{"formula": "tetragonal MoRu2Ni2", "sg": "I4mm", "case": "under +4.5% shear between [001] and [110]", "xc": "r²SCAN", "remark": "without LO-TO splitting", "highest phonon wavenumber at q = 0 (without LO–TO splitting) [cm^-1]": 258}
{"formula": "rhombohedral HgCd3S3Se", "sg": "R3m", "xc": "BEEF-vdW", "theoretical bandgap energy [eV]": 0.27}